We ran r²SCAN on Rh on Ga's site in zinc-blende GaAs (space group F-43m) (net spin 1 μB at charge +1 and 2 μB at charge 0) (remark: the spin is unsure; such values missed their lab check) and found that its lattice relaxation energy in charge state +1, starting from the relaxed structure of charge state 0 is 0.10 eV, its Huang–Rhys factor S for relaxation in charge state +1 from the geometry of charge state 0 is 7.5, its energy of the effective phonon mode at charge +1, 1D configuration coordinate for the +1/0 transition is 13 meV, its lattice relaxation energy in charge state 0, starting from the relaxed structure of charge state +1 is 0.11 eV, its Huang–Rhys factor S for relaxation in charge state 0 from the geometry of charge state +1 is 7.7 and its energy of the effective phonon mode at charge 0, 1D configuration coordinate for the +1/0 transition is 13 meV.
We ran r²SCAN on a pair made of a substitutional Ta impurity at the Hf site and a substitutional N impurity at the O site in monoclinic HfO₂ (space group P2₁/c) (4-fold Hf-coordinated O site, mean distance 2.20 Å, total magnetic moment 1 μB for q = +1 and 0 μB for q = 0, metastable configuration for q = +1) (remark: one charge is never the lowest (negative U); from an extrapolated curve; such values missed their lab check) and found that its lattice relaxation energy in charge state +1, starting from the relaxed structure of charge state 0 is 0.96 eV and its Huang–Rhys factor S for relaxation in charge state +1 from the geometry of charge state 0 is 30.
When a substitutional Fe impurity at the La site in A-type La₂O₃ (total magnetic moment 6 μB for q = +3 and 7 μB for q = +2, metastable configuration at q = +3) is calculated with DD-r2SCAN (remark: the same atoms are lower as another defect; may be a broken-symmetry spin state; such values missed their lab check), the lattice relaxation energy in charge state +3, starting from the relaxed structure of charge state +2 is 1.02 eV, the Huang–Rhys factor S for relaxation in charge state +3 from the geometry of charge state +2 is 35, the energy of the effective phonon mode at charge +3, 1D configuration coordinate for the +3/+2 transition is 23 meV, the lattice relaxation energy in charge state +2, starting from the relaxed structure of charge state +3 is 1.14 eV, the Huang–Rhys factor S for relaxation in charge state +2 from the geometry of charge state +3 is 38 and the energy of the effective phonon mode at charge +2, 1D configuration coordinate for the +3/+2 transition is 25 meV.
We ran DD-r2SCAN on a substitutional Fe impurity at the Ti site in anatase TiO₂ (μ_tot(q = 0) = 4 μB, μ_tot(q = -1) = 5 μB) (remark: such values missed their lab check) and found that its lattice relaxation energy in charge state 0, starting from the relaxed structure of charge state -1 is 1.05 eV, its Huang–Rhys factor S for relaxation in charge state 0 from the geometry of charge state -1 is 20, its energy of the effective phonon mode at charge 0, 1D configuration coordinate for the 0/-1 transition is 45 meV, its lattice relaxation energy in charge state -1, starting from the relaxed structure of charge state 0 is 1.19 eV, its Huang–Rhys factor S for relaxation in charge state -1 from the geometry of charge state 0 is 26 and its energy of the effective phonon mode at charge -1, 1D configuration coordinate for the 0/-1 transition is 40 meV.
We ran HSE on a pair made of a Li interstitial defect and a substitutional N impurity at the O site in quartz (SiO₂) (space group P3₂21) (total magnetic moment 1 μB for q = -1 and 0 μB for q = -2, metastable configuration at q = -1) (remark: one charge is never the lowest (negative U); the pair isn't bound at some charges; from an extrapolated curve; such values missed their lab check) and found that its lattice relaxation energy in charge state -2, starting from the relaxed structure of charge state -1 is 2.98 eV.
When Ca on Ga's site next to Cd on Ga's site in wurtzite GaN (space group P63mc) (net spin 1 μB at charge +1 and 0 μB at charge 0) is calculated with r²SCAN (remark: the spin is unsure; may be a broken-symmetry spin state; one charge would lose its carrier to a band; depends on the cell's size; such values missed their lab check), the lattice relaxation energy in charge state +1, starting from the relaxed structure of charge state 0 is 0.15 eV, the Huang–Rhys factor S for relaxation in charge state +1 from the geometry of charge state 0 is 2.1, the energy of the effective phonon mode at charge +1, 1D configuration coordinate for the +1/0 transition is 19 meV, the lattice relaxation energy in charge state 0, starting from the relaxed structure of charge state +1 is 0.16 eV, the Huang–Rhys factor S for relaxation in charge state 0 from the geometry of charge state +1 is 2.2 and the energy of the effective phonon mode at charge 0, 1D configuration coordinate for the +1/0 transition is 24 meV.
We ran HSE on F on O's site next to interstitial H in HfZrO4 (space group Pc) (on the O site with 1 Hf + 2 Zr neighbours at a mean 2.11 Å, net spin 1 μB at charge -1 and 0 μB at charge -2) (remark: one charge is never the lowest (negative U); such values missed their lab check) and found that its lattice relaxation energy in charge state -1, starting from the relaxed structure of charge state -2 is 1.28 eV.
We ran r²SCAN on O on N's site next to interstitial H in beta-Si3N4 (space group P63/m) (on the N site with 3 Si neighbours at a mean 1.73 Å, net spin 0 μB at charge +2 and 1 μB at charge +1) (remark: one charge is never the lowest (negative U); the pair isn't bound at some charges; from an extrapolated curve; such values missed their lab check) and found that its lattice relaxation energy in charge state +1, starting from the relaxed structure of charge state +2 is 1.88 eV and its Huang–Rhys factor S for relaxation in charge state +1 from the geometry of charge state +2 is 43.